LDA run on C54-TiSi2, (100) facet, 4.8 Å film (remark: doubtful: it includes the strain energy of another functional's geometry) finished: surface energy γ = 2.30 J m-2
PBEsol run on tetragonal NiPtGeSi (space group P4mm, No. 99), (110) facet, 7.0 Å film finished: surface energy γ = 0.91 J m-2
PBE run on trigonal GaIn5P6 (space group P31m, No. 157), (10-10) facet, 18.7 Å film finished: surface energy γ = 0.54 J m-2
LDA run on orthorhombic TiHfN2 (space group Pmmn, No. 59), (010) facet, 8.7 Å film (remark: doubtful: it includes the strain energy of another functional's geometry) finished: surface energy γ = 1.98 J m-2
MEAM (force field) run on fcc Co, (001) facet, 15.6 Å film finished: surface energy γ = 2.11 J m-2 [expt.: Co (Fm-3m): mean surface energy = 2.282 J/m² (high temperature, near melting point)]
LDA run on Ag2CuSn (space group Pmn21), (100) surface, 9.2 Å film (remark: doubtful: it includes the strain energy of another functional's geometry) finished: surface energy γ = 0.95 J m-2
LDA run on monoclinic Cu2GeS3, (010) facet, 11.3 Å film (remark: doubtful: it includes the strain energy of another functional's geometry) finished: surface energy γ = 0.62 J m-2
PET-OMat-S (machine-learned potential) run on tetragonal Al2CuNi (space group P4/mmm, No. 123), (110) facet, 6.1 Å film finished: surface energy γ = 1.26 J m-2
optB88-vdW run on orthorhombic TiZrSi2 (space group Pmc2_1, No. 26), (010) facet, 15.5 Å film (remark: doubtful: it includes the strain energy of another functional's geometry) finished: surface energy γ = 2.40 J m-2
MACE-MPA-0 (machine-learned potential) run on orthorhombic TiSi (space group Cmmm, No. 65), (010) facet, 16.5 Å film finished: surface energy γ = 1.22 J m-2
PBE run on CrB-type CaSi (space group Cmcm), (001) surface, 9.7 Å film finished: surface energy γ = 0.83 J m-2
PBEsol run on orthorhombic Mo2Ti2CN (space group Imm2, No. 44), (100) facet, 8.4 Å film finished: surface energy γ = 2.20 J m-2
PBEsol run on Si5C (space group Imm2), (100) surface, 3.5 Å film finished: surface energy γ = 1.12 J m-2
r2SCAN run on FeSb2 (space group Pnnm), (001) surface, 7.8 Å film (remark: doubtful: it includes the strain energy of another functional's geometry) finished: surface energy γ = 1.25 J m-2
PET-OMAD-S (machine-learned potential) run on LiCuO (space group I4/mmm), (110) surface, 6.0 Å film finished: surface energy γ = 0.42 J m-2
PBE run on orthorhombic Al2GaLa2As (space group Imm2, No. 44), (010) facet, 8.7 Å film (remark: doubtful: it includes the strain energy of another functional's geometry) finished: surface energy γ = 0.97 J m-2
PW91 run on orthorhombic NbTa (space group Cmme, No. 67), (010) facet, 4.7 Å film (remark: doubtful: it includes the strain energy of another functional's geometry) finished: surface energy γ = 2.19 J m-2
PBE run on trigonal Ni2CoSi6 (space group P-3m1, No. 164), (10-10) facet, 13.2 Å film finished: surface energy γ = 1.51 J m-2
LAK run on Ru2GaP (space group P21), (100) surface, 9.5 Å film (remark: doubtful: it includes the strain energy of another functional's geometry) finished: surface energy γ = 1.81 J m-2
CHGNet 0.3.0 (machine-learned potential) run on cubic InTlK2 (space group F-43m, No. 216), (110) facet, 5.8 Å film finished: surface energy γ = -0.06 J m-2
MACE-MPA-0 (machine-learned potential) run on orthorhombic TaCrO4 (space group Pmn2_1, No. 31), (100) facet, 9.1 Å film finished: surface energy γ = 1.22 J m-2
r2SCAN+D4 run on trigonal Al2GaAs3 (space group P3m1, No. 156), (11-20) facet, 10.0 Å film (remark: doubtful: it includes the strain energy of another functional's geometry) finished: surface energy γ = 0.93 J m-2
SevenNet-0 (machine-learned potential) run on Zn2SSe (space group R3m), (11-20) surface, 5.8 Å film finished: surface energy γ = 0.39 J m-2
MACE-MPA-0 (machine-learned potential) run on B2 CoAl (space group Pm-3m), (110) surface, 14.1 Å film finished: surface energy γ = 2.10 J m-2